Simulation summary

When the (011) surface of KSbS2 in P21/c is calculated with r2SCAN+rVV10, the surface energy per unit area is 0.27 J m⁻².